compound, case, theory, remark, "core-level Mo 3d5/2 binding energy (from the Fermi level, calibrated to one measured line) [eV]", core-level Mo 3d5/2 binding-energy shift (relative to the substrate's own line) [eV]
"O-covered Mo(110) (0.50 ML, threefold sites, 2×1)", "surface Mo atom (bonded to O and 10 Mo, and to O of the adsorbate; 1.1 Å below the adsorbate-free surface's top heavy atom) beside intact adsorbed BuOH, coverage 0.89 per nm²", PBEsol ΔSCF on r²SCAN+rVV10 geometries, "its lab check passed, but had no case like this", 228.15, 0.25